Task: estimate the LDA on r²SCAN+rVV10 geometries result for an M-phase (P21/c) ZrO2 (111) film with 5 layers of metal ions and vacuum on both sides (H2O coverage of 1 per 49 Å² on each side) (remark: not checked against measurements).
Answer: excess energy over the bulk monoclinic (P21/c) polymorph and free H2O molecules at 0 K 270.4 meV per cation

Task: estimate the r²SCAN on r²SCAN+rVV10 geometries result for a free-standing (-101) film of 8 cation layers cut from monoclinic (P21/c) Hf0.5Zr0.5O2 (Hf and Zr in alternate planes, with 5 H2O taken up on each face per 35 Å² cell) (remark: not checked against measurements).
Answer: excess energy over the bulk monoclinic (P21/c) polymorph and free H2O molecules at 0 K -228.6 meV per cation